Simulation summary

[optB86b-vdW] Cu3In2AlO6, (100) film, approximately 14 Å thick, indexed in the ordered unit cell, with Se on the outermost O sites: workfunction = 4.80 eV
[PBE] Zr2Ni(101) slab [I4/mcm], 8.0 Å slab: density of states within about 0.2 eV of the Fermi energy = 1.217 states/eV per atom
[LAK] Ga3Al3As2Sb4 [P1], Si_Sb defect (site 2 of 4), 1/8 substitution (remark: doubtful: it includes the strain energy of another functional's geometry): substitution energy = 1.08 eV
[r2SCAN+D3(BJ)] W2SSe3 [P-6m2], neutral Se vacancy (site 1 of 3), 36-atom cell: average outward displacement of the defect's nearest neighbors = -0.091 Å, maximum displacement of a host atom from its unrelaxed position = 0.100 Å
[PBE] TiCrAlC(10-10) slab [P-3m1], 12.8 Å slab (remark: doubtful): workfunction = 3.73 eV
[rVV10] face-centered cubic palladium(001) slab, 13.7 Å slab: density of states within about 0.2 eV of the Fermi energy = 2.148 states/eV per atom
[LDA] RhCu(11-20) slab [P-6m2], 6.7 Å slab: density of states within about 0.2 eV of the Fermi energy = 1.663 states/eV per atom
[PBE+D3] Sn2S3Te [Ima2], N_S defect (site 1 of 2), 1/12 substitution (remark: doubtful: it includes the strain energy of another functional's geometry): substitution energy = 2.23 eV
[PBEsol] CsCl-type ruthenium monosilicide [Pm-3m], neutral B_i defect, 32-atom supercell: maximum displacement of a host atom from its unrelaxed position = 0.391 Å
[PBEsol] SiGe [C2/c], neutral Ge-on-Si antisite, 64-atom cell: average outward displacement of the defect's nearest neighbors = 0.038 Å, maximum displacement of a host atom from its unrelaxed position = 0.039 Å
[MS2] Sn2BiNbO6 [R3]: conduction-band effective mass = 1.05 m0
[HSE06@PBE] antimony trisulfide [Pnma], sheet, 1L nanosheet: calculated direct band gap = 1.890 eV [measured: bulk Sb2S3 (Pnma): smallest direct gap 1.72 eV (single crystal, direct, optical absorption)]
[HSE06] TiPtSi [F-43m], Ir_Pt defect, 1/8 substitution: calculated widest gap in the density of states around EF = 1.487 eV, calculated occupied-unoccupied gap = 0.000 eV
[PBEsol] HfSnSi2O8 [Fmm2]: calculated energy gap = 3.47 eV
[PBE] TaW6 [I4/mmm]: V/N = 16.4 Å³/atom
[PBEsol] MgZnO2 [R-3m], N_O defect, biaxial ε∥ = +2.4% in (0001) ({111} in cubic indices), 1/14 substitution: total spin magnetic moment of the cell = 0.999 μ_B, largest on-site spin moment = 0.373 μ_B
[PBE] Pd2Pt4Ge3(010) slab [Amm2], 17.3 Å slab: mean distance to the closest neighbouring atom = 2.514 Å, slab thickness d between the centres of the outermost atoms = 15.70 Å, shortest nearest-neighbor distance = 2.401 Å
[MACE-MPA-0 (machine-learned potential)] copper chromium disulfide(11-20) slab [R3m], 5.2 Å slab: E_surf = 0.53 J m-2
[LAK] Bi3SbSeTe5 [Cm], (010) surface, 6.5 Å film (remark: doubtful: the cells may differ in a second way, such as a distortion that only some of them made, so their differences needn't come from the stated change): CBM depth below vacuum = 4.17 eV
[HSE06@PBE] GeSi3(001) slab [P2/m], slab thickness 20.3 Å, H-passivated: calculated direct band gap = 1.206 eV
[HSE06] delta-gallium selenide [P6_3mc], sheet, 2-layer: CBM depth below vacuum = 3.58 eV [measured: GaSe (phase not stated): electron affinity 3.35 eV]
[r2SCAN] MgTiO3 [C2/m], (001) surface, 19.1 Å film: E_surf = 0.71 J m-2
[PBEsol] In2AlSb3 [P3m1], (11-20) surface, 9.1 Å film: calculated direct band gap = 1.037 eV
[PBE+D4+U] rock salt europium monoxide: net spin moment = 3.50 μ_B/atom [measured: saturation moment per atom 3.45 μB]